Formula & System & Theory & Remark & Adsorption energy E$_{ads}$ (negative = exothermic) [eV] \\
\hline
Me2S2 adsorbed on α-cristobalite SiO2(101) with 4.9 single silanols per nm² & non-dissociative adsorption, θ = 0.61 nm⁻² & rev-vdW-DF2//r2SCAN+rVV10 & the same calculation in r2SCAN+rVV10 missed its lab check & -0.54 \\